Computed values

PBEsol ΔSCF on r²SCAN geometries gives the Re-vacancy pair (Re_W–v_Se) in 2H-WSe2 (2H polytype, at the measured lattice, charge +1, atom: Re with 5 Se at 2.47 to 2.51 Å and 2 W at 3.07 Å, part of the defect) (remark: such values missed their lab check, which had only other elements; the frozen core may make Re's shifts too large; less sure, as charge may have moved towards the hole) a Re 4f core-level shift with respect to Re_W in the +1 charge state of -0.18 eV.

PBEsol ΔSCF on r²SCAN geometries predicts that the F-Re pair (F_S–Re_Mo) in molybdenite (MoS2) (space group No. 194) (2H polytype, at the measured lattice, charge 0, atom: Re with 5 S at 2.31 to 2.37 Å and 1 F at 2.94 Å, part of the defect) (remark: such values missed their lab check, which had only other elements; the frozen core may make Re's shifts too large) has a Re 4f core-level shift with respect to Re_Mo in the +1 charge state of -1.42 eV.